{"compound": "ligand redistribution WOF4(g) + AlH3(g) → WH(O)F3(g) + AlH2F(g)", "method": "ωB97M-V//ωB97X-D3(BJ)", "remark": "not checked against measurements", "molar reaction enthalpy ΔrH at T = 298 K [kJ mol⁻¹]": -56.8, "ΔG_rxn (100 °C, 1 bar) [kJ mol⁻¹]": -67.8, "ΔG_rxn (200 °C, 1 bar) [kJ mol⁻¹]": -70.7, "ΔG_rxn (300 °C, 1 bar) [kJ mol⁻¹]": -73.5, "ΔG_rxn (400 °C, 1 bar) [kJ mol⁻¹]": -76.4}